Computed values

Q: What does LAK on r2SCAN geometries give for an O atom (bonded to 1 In and 3 Zn; 3.78 Å from the defect) at interstitial H (charge +1; as a hydroxyl; nearest metals Zn at 2.2 Å, Zn at 2.3 Å, In at 2.7 Å, In at 2.7 Å and In at 2.8 Å) in a-In–Ga–Zn–O with cation ratio In:Ga:Zn = 4:1:1 (remark: such values missed their lab check; a learned potential made the glass; includes a lasting rearrangement of the glass)?
A: The ¹⁷O quadrupole coupling constant (C_Q) is -1.94 MHz.

Q: What does r2SCAN on HSE06 geometries give for C on N's site next to interstitial H in beta-Si3N4 in P63/m (charge -1, spin 1/2, on the N site with 3 Si at a mean 1.74 Å, about Cs symmetry, nucleus: Si with 4 N at 1.71 to 1.73 Å, 3.11 Å from the atom with the most spin, mean of 2 alike) (remark: this charge is never the stable one; the isotropic part lacks core polarization)?
A: The isotropic HFCC of ²⁹Si is -95.4 MHz and the silicon-29 dipolar hyperfine coupling constant (A∥ − A_iso)/2 is -4.04 MHz.

Task: estimate the ωB97M-V//ωB97X-D3(BJ) result for the gas-phase dissociation CoCp(CO)(PH3)⁺ → CoCp(PH3)⁺ + CO (remark: not checked against measurements; the double hybrid and the other functionals disagree).
Answer: 0 K dissociation energy 1.21 eV

Q: What does RPBE on r2SCAN+rVV10 geometries give for single Ga atom on freestanding 1T-SnS₂ monolayer with two S vacancies at nearest sites on opposite faces (remark: not checked against measurements; may not be converged)?
A: The penetration barrier through the sheet from the landing site is 1.12 eV.